Calculated properties

Cu(111) (clean surface), reaction [C4H9S]* + Hf(NMe2)4 → NMe2* + [C4H9S]Hf(NMe2)3* (Hf(NMe2)4 = tetrakis(dimethylamido)hafnium) at a full inhibitor layer of diethyl sulfide (bound by Et2S → C4H9S* + ½ H2; 2.7 per nm²), 1.48 nm² supercell / r2SCAN+rVV10 / Bader charge of the reacting Cu atom at the transition state 0.19 e / Bader charge of the reacting S atom at the transition state -0.24 e / Bader charge of the reacting Hf atom at the transition state 2.35 e / Bader charge of the reacting N atom at the transition state -1.12 e